r²SCAN+rVV10 run on VH₂ (vanadium hydride) in I4/mmm finished: net magnetic moment μ = 0.00 μ_B/atom
DFT-r2SCAN run on Na₂AgSb (sodium silver antimonide) in Cmcm finished: net magnetic moment μ = 0.00 μ_B/atom
r²SCAN+rVV10 run on BaGe₂As₂ in P4₂mc finished: net magnetic moment μ = 0.00 μ_B/atom
r²SCAN+rVV10 run on Li-Hg compound Li₅Hg₃ in P6₃/mcm finished: net magnetic moment μ = 0.00 μ_B/atom
r²SCAN+rVV10 run on BaCd₂I₆ (barium cadmium iodide) in Pmmn finished: net magnetic moment μ = 0.00 μ_B/atom
DFT-r2SCAN run on Dy-Hg-Sn compound Dy₂HgSn₂ in P4/mbm (remark: 4f moments left out) finished: net magnetic moment μ = 0.00 μ_B/atom
DFT-r2SCAN run on BaZnAsH in P3m1 finished: net magnetic moment μ = 0.00 μ_B/atom
DFT-r2SCAN run on CsSb₃O₄I₂ in P1 finished: net magnetic moment μ = 0.00 μ_B/atom
DFT-r2SCAN run on KBeB₃N₄ in Pmc2₁ finished: net magnetic moment μ = 0.00 μ_B/atom
r²SCAN+rVV10 run on ordered KScSe₁.₅S₀.₅ in R3m finished: net magnetic moment μ = 0.00 μ_B/atom
DFT-r2SCAN run on beta-CdP₂ finished: net magnetic moment μ = 0.00 μ_B/atom
r²SCAN+rVV10 run on CsRbLiAlH₆ in F-43m finished: net magnetic moment μ = 0.00 μ_B/atom
DFT-r2SCAN run on LiLuS₂ (lithium lutetium sulfide) in I4₁/amd finished: net magnetic moment μ = 0.00 μ_B/atom
DFT-r2SCAN run on Zr₂MoP₂ (zirconium molybdenum phosphide) in P4/mbm finished: net magnetic moment μ = 0.00 μ_B/atom
r²SCAN+rVV10 run on CsInPo₂ in C2/c finished: net magnetic moment μ = 0.00 μ_B/atom
DFT-r2SCAN run on K2SbO(PO4) in P4/nmm finished: net magnetic moment μ = 0.00 μ_B/atom
DFT-r2SCAN run on HoBeSi (holmium beryllium silicide) in P6₃/mmc (remark: 4f moments left out) finished: net magnetic moment μ = 0.00 μ_B/atom
DFT-PBEsol run on HBO₂ in P2₁ finished: net magnetic moment μ = 0.00 μ_B/atom
DFT-PBEsol run on Ti₂CN in R-3m finished: net magnetic moment μ = 0.00 μ_B/atom
DFT-r2SCAN run on AuRhS₂ (gold rhodium sulfide) in C2/m finished: net magnetic moment μ = 0.00 μ_B/atom
rev-vdW-DF2 run on CdIBr in P3m1 finished: net magnetic moment μ = 0.00 μ_B/atom
DFT-r2SCAN run on colquiriite-type LiSrAlF₆ finished: net magnetic moment μ = 0.00 μ_B/atom
DFT-HSE06 run on Li₂CoO₃ (lithium cobalt oxide) in C2/m finished: net magnetic moment μ = 0.00 μ_B/atom
r²SCAN+rVV10 run on LaRhSe (lanthanum rhodium selenide) in F-43m finished: net magnetic moment μ = 0.00 μ_B/atom